First-principles data

orthorhombic ruthenium diboride, Mg_Ru center, 1-in-8 replacement / r²SCAN / substitution energy: 2.5 eV
Sn3Ge7Si6 (R3m, no. 160), neutral Ge_i center, 48-atom cell, chemical potentials of the pure elements / MACE-MPA-0 (machine-learned potential) / defect formation energy: 2.3 eV
Sr6N2OF3 (C2/m), neutral Cu interstitial, 36-atom cell, from the pure elements / r²SCAN+D3(BJ)-ATM (remark: doubtful: it includes the strain energy of another functional's geometry) / defect formation energy: 2.4 eV
CsRbBr2F2 (I4mm), (100) surface, 4.2 Å film / HSE06 / computed smallest direct gap: 3.858 eV